DFT results

Task: estimate the r2SCAN+rVV10 result for bis(1-dimethylamino-2-propoxo)copper adsorbed on a full inhibitor layer of (dimethylamino)trimethylsilane (bound by SiMe3(NMe2) + H* → SiC3H9* + C2H7N; 0.7 per nm²) on methylated amorphous SiO2 with 2.8 × 10¹⁴ Si-CH3/cm² and 1.4 × 10¹⁴ OH/cm² (SiOCH model) (1.45 nm² supercell) (remark: one patch of a glass that a learned potential made; the slab may have a lower form).
Answer: closest Cu···H contact, Cu of the molecule to H of the surface 2.62 Å, vertical position of the precursor's Cu atom relative to the topmost non-hydrogen atom of the unperturbed layer, positive above 0.2 Å and Bader net charge of the adsorbate 0.03 e